crystal; symmetry; functional; result
La3Cu3Sb4; I-43d; evGW0; calculated E_g 0.64 eV
LiPd7As2; I4/mmm; DFT-PBEsol; "density 9.69 g/cm3; energy above the lowest-energy combination of other phases 74 meV atom⁻¹; N(E_F) 0.39 per eV per atom"